First-principles data

crystal	space group	system	functional	remark	luminescence band width at 300 K for capture of an electron by the defect with charge 0 [eV]
TaAlCaO5	#15	O-site N, Wyckoff position 4e at (0, 0.07, 0.25)	r²SCAN with HSE06 band edges	further charges may be stable	0.80